According to rev-vdW-DF2, C2H6* on the N-terminated ε-TaN(10-11) surface has a zero-point energy change on adsorption of 0.02 eV, a net Bader charge on the adsorbate of -0.03 e, a work function change on adsorption (one adsorbate per 1.12 nm²) of -0.43 eV and a highest harmonic wavenumber of the adsorbate of 3030 cm-1.

At the rev-vdW-DF2 level, AlClI2* on Al-terminated Al3Ta(110) shows a zero-point energy change on adsorption of 0.01 eV, a net Bader charge on the adsorbate of -0.98 e, a work function change on adsorption (one adsorbate per 1.4 nm²) of 0.34 eV and a highest harmonic wavenumber of the adsorbate of 321 cm-1.

At the rev-vdW-DF2 level, W(110) with adsorbed WOCl4 (remark: some starts fell apart, so it may be short-lived) shows a zero-point energy change on adsorption of 0 eV, a net Bader charge on the adsorbate of -1.84 e, a work function change on adsorption (one adsorbate per 1.14 nm²) of 0.39 eV and a highest harmonic wavenumber of the adsorbate of 512 cm-1.

According to rev-vdW-DF2, Ru(cymene)(tmm) adsorbed on Ru(0001) (cymene: p-cymene, tmm: trimethylenemethane) has a zero-point energy change on adsorption of -0.13 eV, a net Bader charge on the adsorbate of -0.06 e, a work function change on adsorption (one adsorbate per 1.59 nm²) of -1.17 eV and a highest harmonic wavenumber of the adsorbate of 3120 cm-1.

At the rev-vdW-DF2 level, C2H2* on Si-terminated TaSi2(10-12) shows a zero-point energy change on adsorption of 0.11 eV, a net Bader charge on the adsorbate of -1.62 e, a work function change on adsorption (one adsorbate per 1.53 nm²) of -0.18 eV and a highest harmonic wavenumber of the adsorbate of 3018 cm-1.

According to rev-vdW-DF2, SiF3N(CH3)2 adsorbed on Si-terminated C49-TiSi2(021) (axes a < c < b) has a zero-point energy change on adsorption of 0.02 eV, a net Bader charge on the adsorbate of -0.01 e, a work function change on adsorption (one adsorbate per 1.36 nm²) of -0.33 eV and a highest harmonic wavenumber of the adsorbate of 3023 cm-1.

According to rev-vdW-DF2, MoCl4 adsorbed on Si-terminated t-MoSi2(112) has a zero-point energy change on adsorption of 0.02 eV, a net Bader charge on the adsorbate of -1.36 e, a work function change on adsorption (one adsorbate per 1.24 nm²) of 0.41 eV and a highest harmonic wavenumber of the adsorbate of 325 cm-1.

According to rev-vdW-DF2, Al(CH3CH(CH2)CH3)2Br adsorbed on the Al-terminated γ-TiAl(110) surface (remark: some starts fell apart, so it may be short-lived) has a zero-point energy change on adsorption of -0.01 eV, a net Bader charge on the adsorbate of -0.96 e, a work function change on adsorption (one adsorbate per 1.83 nm²) of -0.01 eV and a highest harmonic wavenumber of the adsorbate of 2999 cm-1.

At the rev-vdW-DF2 level, the AlHI2 adsorbate on the Al/Co-terminated CoAl(110) facet (remark: an adsorbate has partly split; some starts fell apart, so it may be short-lived) shows a zero-point energy change on adsorption of 0.02 eV, a net Bader charge on the adsorbate of 0.13 e, a work function change on adsorption (one adsorbate per 0.91 nm²) of -0.37 eV and a highest harmonic wavenumber of the adsorbate of 1881 cm-1.

According to rev-vdW-DF2, SiH3Cl(ads) on the mixed Ni–Si termination of NiSi(010) (unit cell edges b < a < c) (remark: some starts fell apart, so it may be short-lived) has a zero-point energy change on adsorption of 0 eV, a net Bader charge on the adsorbate of -0.11 e, a work function change on adsorption (one adsorbate per 1.16 nm²) of 0.03 eV and a highest harmonic wavenumber of the adsorbate of 2171 cm-1.

At the rev-vdW-DF2 level, SiCl3CH3 adsorbed on Si-terminated Mo5Si3(110) shows a zero-point energy change on adsorption of 0.01 eV, a net Bader charge on the adsorbate of -0.05 e, a work function change on adsorption (one adsorbate per 1.01 nm²) of 0.02 eV and a highest harmonic wavenumber of the adsorbate of 3034 cm-1.

At the rev-vdW-DF2 level, Si3H8 adsorption on Ru/Si-terminated CsCl-type RuSi(110) (remark: an adsorbate has partly split) shows a zero-point energy change on adsorption of 0.04 eV, a net Bader charge on the adsorbate of 0.55 e, a work function change on adsorption (one adsorbate per 0.97 nm²) of -0.09 eV and a highest harmonic wavenumber of the adsorbate of 2117 cm-1.

According to rev-vdW-DF2, CH3CH(CH3)CH(CH3)CH3 adsorbed on Al-terminated RuAl(100) has a zero-point energy change on adsorption of -0.02 eV, a net Bader charge on the adsorbate of -0.11 e, a work function change on adsorption (one adsorbate per 1.07 nm²) of -0.25 eV and a highest harmonic wavenumber of the adsorbate of 3021 cm-1.

At the rev-vdW-DF2 level, Rh(211) with adsorbed BCl3 shows a zero-point energy change on adsorption of -0.01 eV, a net Bader charge on the adsorbate of -0.32 e, a work function change on adsorption (one adsorbate per 1.07 nm²) of -0.05 eV and a highest harmonic wavenumber of the adsorbate of 620 cm-1.

According to rev-vdW-DF2, the Al(C2H5)2I adsorbate on the Al/Sc-terminated Al3Sc(111) facet (remark: an adsorbate has partly split; some starts fell apart, so it may be short-lived) has a zero-point energy change on adsorption of -0.01 eV, a work function change on adsorption (one adsorbate per 1.16 nm²) of -0.20 eV and a highest harmonic wavenumber of the adsorbate of 2994 cm-1.

According to rev-vdW-DF2, the NO adsorbate on the Al/Ir-terminated IrAl(110) facet has a zero-point energy change on adsorption of 0.08 eV, a net Bader charge on the adsorbate of -0.27 e, a work function change on adsorption (one adsorbate per 1.02 nm²) of -0.18 eV and a highest harmonic wavenumber of the adsorbate of 1806 cm-1.

At the rev-vdW-DF2 level, SiCl2* on Si-terminated CoSi2(111) shows a zero-point energy change on adsorption of 0.05 eV, a net Bader charge on the adsorbate of 0.01 e, a work function change on adsorption (one adsorbate per 1.12 nm²) of 0.10 eV and a highest harmonic wavenumber of the adsorbate of 524 cm-1.

According to rev-vdW-DF2, CH3* on Si-terminated NiSi2(111) has a zero-point energy change on adsorption of 0.16 eV, a net Bader charge on the adsorbate of -0.62 e, a work function change on adsorption (one adsorbate per 1.15 nm²) of -0.15 eV and a highest harmonic wavenumber of the adsorbate of 3013 cm-1.

According to rev-vdW-DF2, HMe-amd adsorbed on Al/Ni-terminated NiAl(110) (HMe-amd: N,N'-dimethylacetamidine) has a zero-point energy change on adsorption of 0.05 eV, a net Bader charge on the adsorbate of -1.11 e, a work function change on adsorption (one adsorbate per 0.94 nm²) of -1.18 eV and a highest harmonic wavenumber of the adsorbate of 3281 cm-1.

According to rev-vdW-DF2, atomic Cl adsorbed on Al/Rh-terminated RhAl(110) has a zero-point energy change on adsorption of 0.03 eV, a net Bader charge on the adsorbate of -0.65 e, a work function change on adsorption (one adsorbate per 1.01 nm²) of 0.01 eV and a highest harmonic wavenumber of the adsorbate of 221 cm-1.

At the rev-vdW-DF2 level, the Si-terminated HfSi(210) slab with HI adsorbed (bulk axes b < c < a) shows a zero-point energy change on adsorption of 0.04 eV, a net Bader charge on the adsorbate of -0.04 e, a work function change on adsorption (one adsorbate per 1.07 nm²) of -0.38 eV and a highest harmonic wavenumber of the adsorbate of 1949 cm-1.

According to rev-vdW-DF2, SiH3N(CH3)2* on Si-terminated Mo3Si(110) has a zero-point energy change on adsorption of 0.04 eV, a net Bader charge on the adsorbate of -0.57 e, a work function change on adsorption (one adsorbate per 1.35 nm²) of -0.69 eV and a highest harmonic wavenumber of the adsorbate of 3030 cm-1.

At the rev-vdW-DF2 level, Ir(111) with adsorbed AlH2F (remark: a bond is so stretched that an adsorbate may be little more than its pieces) shows a zero-point energy change on adsorption of 0.07 eV, a net Bader charge on the adsorbate of 1.06 e, a work function change on adsorption (one adsorbate per 1.03 nm²) of 0.19 eV and a highest harmonic wavenumber of the adsorbate of 2012 cm-1.

According to rev-vdW-DF2, Mo(111) with adsorbed MoF6 has a zero-point energy change on adsorption of -0.06 eV, a net Bader charge on the adsorbate of -1.39 e, a work function change on adsorption (one adsorbate per 1.2 nm²) of 1.30 eV and a highest harmonic wavenumber of the adsorbate of 652 cm-1.

According to rev-vdW-DF2, CH3C(CH2)CH3 adsorbed on Si-terminated t-WSi2(112) has a zero-point energy change on adsorption of 0.04 eV, a net Bader charge on the adsorbate of -1.14 e, a work function change on adsorption (one adsorbate per 1.24 nm²) of -0.31 eV and a highest harmonic wavenumber of the adsorbate of 2999 cm-1.

At the rev-vdW-DF2 level, surface-bound SiClI3 on PtSi (011) in the b < a < c axis setting, Si-terminated (remark: a pose with a barely broken bond is lower; some starts fell apart, so it may be short-lived) shows a zero-point energy change on adsorption of 0.01 eV, a net Bader charge on the adsorbate of -0.01 e, a work function change on adsorption (one adsorbate per 1.58 nm²) of -0.06 eV and a highest harmonic wavenumber of the adsorbate of 532 cm-1.